First-principles data

1. the reactant complex of the gas-phase reaction Si(OCH3)3(CH2CH2CH3) + cyclo[NHSiH2NHSiH2] → Si(OCH3)2(CH2CH2CH3)(NHSiH2NHSiH2OCH3), singlet; second reactant: a molecular model of a silazane ring of two Si; surface modeled: silicon nitride: ωB97M-V//ωB97X-D3(BJ) (remark: not checked against measurements; a structure keeps a stray imaginary mode) relative enthalpy ΔH at 298 K (isolated reactants taken as zero) -30.4 kJ mol⁻¹
2. intermediate of the gas-phase ligand exchange NiCp(NO) + AlH3 → NiH(NO) + AlH2Cp, singlet, with both the old and the new bonds: ωB97M-V//ωB97X-D3(BJ) (remark: not checked against measurements; spin-contaminated) relative enthalpy ΔH at 298 K (isolated reactants taken as zero) -39.5 kJ mol⁻¹
3. pre-reactive complex for gas-phase ligand exchange between MoCl₅ and Al(C₂H₅)₃ to form Mo(C₂H₅)Cl₄ and Al(C₂H₅)₂Cl, doublet: PBE0-D3(BJ)//ωB97X-D3(BJ) (remark: not checked against measurements) relative enthalpy ΔH at 298 K (isolated reactants taken as zero) -44.9 kJ mol⁻¹
4. post-reactive complex for BH₂Br + AlH₃ → BH₃ + AlH₂Br (ligand exchange, gas phase), singlet: PBE0-D3(BJ)//ωB97X-D3(BJ) (remark: not checked against measurements) relative enthalpy ΔH at 298 K (isolated reactants taken as zero) -245.4 kJ mol⁻¹
5. product complex of the gas-phase ligand exchange Co(acac)2 + Si2H6 → CoH(acac) + CH3C(O)CHC(CH3)OSiH2SiH3, quartet; acac: acetylacetonate: PW6B95-D3(BJ)//ωB97X-D3(BJ) (remark: not checked against measurements) relative enthalpy ΔH at 298 K (isolated reactants taken as zero) 72.8 kJ mol⁻¹
6. reactant complex of the gas-phase ligand exchange NiCp(NO) + AlCl3 → NiCl(NO) + AlCpCl2, singlet: PBE0-D3(BJ)//ωB97X-D3(BJ) (remark: not checked against measurements; spin-contaminated) relative enthalpy ΔH at 298 K (isolated reactants taken as zero) -50.5 kJ mol⁻¹
7. reactant complex of the gas-phase oxygen transfer Cu(hfac) + N2O → CuO(hfac) + N2, singlet; hfac: hexafluoroacetylacetonate: ωB97M-V//ωB97X-D3(BJ) (remark: not checked against measurements) relative enthalpy ΔH at 298 K (isolated reactants taken as zero) -63.0 kJ mol⁻¹
8. exit-channel complex of the gas-phase reaction Co(acac)2 + SiH₂Cl₂ → Co(acac)Cl + SiH₂ClOC(CH₃)(CHC(CH₃)(O)), quartet; acac: acetylacetonate: ωB97M-V//ωB97X-D3(BJ) (remark: not checked against measurements) relative enthalpy ΔH at 298 K (isolated reactants taken as zero) -52.7 kJ mol⁻¹